First-principles data

compound, symmetry, theory, compression modulus [GPa]
CdBiO2Cl, P4mm, r2SCAN+D4, 59